Simulation summary

We ran transition-state theory on optB88-vdW//r2SCAN+rVV10 on FC6H4NH2 adsorbed on clean Mo(110) (in-plane cell area 1.12 nm²) (remark: not checked against measurements) and found that its molecular desorption activation energy from the local Arrhenius slope at 250 °C is 2.79 eV, its log10 of the rate constant for non-dissociative desorption in s⁻¹ at 150 °C is -14.1, its log10 of the rate constant for non-dissociative desorption in s⁻¹ at 250 °C is -7.7, its log10 of the rate constant for non-dissociative desorption in s⁻¹ at 350 °C is -3.4 and its log10 of the rate constant for non-dissociative desorption in s⁻¹ at 450 °C is -0.3.